Computed values

Ta4MoN4Cl4 (space group P3m1)
functional: LAK
theoretical bandgap energy: 0.0 eV